The reaction Si-O + HCl → Si-Cl + H-O of one molecule with one Si-O bond in non-crystalline SiO2 (lowest value found among bonds of this type) was studied in r²SCAN on r²SCAN+rVV10 geometries (remark: barely checked against measurements; a learned potential made the glass; probably about 0.2 eV too low, to judge by coupled cluster on molecules; a higher saddle may lie on the way), where its saddle-point energy (isolated molecule + pristine glass taken as zero) equals 0.96 eV.